Calculated properties

Crystal; Theory; Remark; Energy at the lower step edge relative to the terrace [eV]
adsorbed Au monomer at a type-B step (triangular microfacet) on Re(0001); PBEsol; -; -0.497
lone Ir adatom at a step of Au(100) whose edge runs along a close-packed row; PBEsol; "the adatom is metastable, as it's lower once it enters or rearranges the surface; functionals disagree on its spin"; -0.294